RbLi₂CrO₄ (space group I-42m, no. 121) (spins ferromagnetic) was studied in r²SCAN, where its heat of formation equals -2.07 eV atom⁻¹.
Within GGA-PBEsol, Y₂PbSi (space group Amm2, no. 38) is found to have a heat of formation of -0.68 eV atom⁻¹.
TiMo₂S₆ (space group P-31m, no. 162) was studied in LDA (remark: doubtful: it includes the strain energy of another functional's geometry), where its heat of formation equals -1.02 eV atom⁻¹.
Within GGA-PBEsol, ScNiNS (space group P4/mmm, no. 123) is found to have a heat of formation of -0.92 eV atom⁻¹.
ZnIn₂GeO₆ (space group P4/mmm, no. 123) was studied in GGA-PBEsol, where its heat of formation equals -1.07 eV atom⁻¹.
AlGa4NSb4 (space group R3m) was studied in PET-OMAD-S (machine-learned potential), where its heat of formation equals 0.02 eV atom⁻¹.
SrVAsO6 (space group P312) was studied in r²SCAN, where its heat of formation equals -2.37 eV atom⁻¹.
VRuCoCd (space group P4mm, no. 99) was studied in HSE (remark: doubtful: it includes the strain energy of another functional's geometry), where its heat of formation equals 0.02 eV atom⁻¹.
Gd6CoPt7 (space group R-3) was studied in PBE+U, where its heat of formation equals -0.97 eV atom⁻¹.
Within LDA, CrMn₂AlB₄ (space group Pmmm, no. 47) (remark: doubtful: it includes the strain energy of another functional's geometry) is found to have a heat of formation of -0.49 eV atom⁻¹.
Y4SnPTe2 (space group Imma) was studied in LDA (remark: doubtful: it includes the strain energy of another functional's geometry), where its heat of formation equals -1.28 eV atom⁻¹.
Al3B3N4As2 (space group P3m1) was studied in rev-vdW-DF2, where its heat of formation equals -0.55 eV atom⁻¹.
Within r²SCAN-L, Ca₄RhAl₃ (space group Pmm2, no. 25) (remark: doubtful: it includes the strain energy of another functional's geometry) is found to have a heat of formation of -0.36 eV atom⁻¹.
Within r²SCAN+D3(BJ)-ATM, RbCuAg2Se2 (space group C2/m) is found to have a heat of formation of -0.48 eV atom⁻¹.
bismuth ferrite (space group R3m, no. 160) was studied in rSCAN (remark: doubtful: it includes the strain energy of another functional's geometry), where its heat of formation equals -1.44 eV atom⁻¹.
Ti7FeN2 (space group Fm-3m) was studied in GGA-PBEsol (remark: not the ground state), where its heat of formation equals -0.80 eV atom⁻¹.
FeBiO₄ (space group I4₁md, no. 109) was studied in r²SCAN (remark: doubtful: a missing or small moment may come from starting with too little spin, or none), where its heat of formation equals -1.18 eV atom⁻¹.
Within AM05, W2N (space group P42/mnm) is found to have a heat of formation of -0.12 eV atom⁻¹. As measured, W2N (face-centred cubic, Fm-3m) has a formation enthalpy of -17.2 kcal/mol, or -0.249 eV/atom.
Within r²SCAN, Hf₂V₂SiGe (space group Cmcm, no. 63) is found to have a heat of formation of -0.73 eV atom⁻¹.
Within LDA, CGe₂Si₅ (space group Pmm2, no. 25) is found to have a heat of formation of 0.23 eV atom⁻¹.
Within SCAN+rVV10, SrPt₄O₈ (space group R-3m, no. 166) (remark: doubtful: it includes the strain energy of another functional's geometry) is found to have a heat of formation of -0.93 eV atom⁻¹.
Within r²SCAN, HgZn₄S₃Se₂ (space group Imm2, no. 44) is found to have a heat of formation of -0.78 eV atom⁻¹.
InCu₅Sn₂ (space group Pmm2, no. 25) was studied in GGA-PBEsol, where its heat of formation equals 0.06 eV atom⁻¹.
Within SG4, In₇N₃As₃Sb (space group Imm2, no. 44) (remark: doubtful: it includes the strain energy of another functional's geometry) is found to have a heat of formation of 0.15 eV atom⁻¹.
YAuZn (space group Pnma, no. 62) was studied in PET-OMAD-S (machine-learned potential), where its heat of formation equals -0.70 eV atom⁻¹.
MnNi5 (space group Imm2) was studied in PET-OMat-S (machine-learned potential) (remark: not the ground state), where its heat of formation equals -0.05 eV atom⁻¹.
Ag₂In₂S₃Te (space group C2, no. 5) was studied in PET-OMat-S (machine-learned potential), where its heat of formation equals -0.39 eV atom⁻¹.
Within SG4, MgPb4SSe4 (space group I4/m) is found to have a heat of formation of -0.63 eV atom⁻¹.
Within GGA-PBEsol, URu4B (space group P6/mmm) is found to have a heat of formation of -0.04 eV atom⁻¹.
Li₂MgCdBi₂ (space group P-4m2, no. 115) was studied in GGA-PBEsol, where its heat of formation equals -0.34 eV atom⁻¹.
Within rMS-RPBEl, NbMoO5 (space group Pmma) (remark: doubtful: it includes the strain energy of another functional's geometry) is found to have a heat of formation of -2.00 eV atom⁻¹.
TlAgMnSnI6 (space group R3) was studied in MS2 (remark: doubtful: it includes the strain energy of another functional's geometry), where its heat of formation equals -0.50 eV atom⁻¹.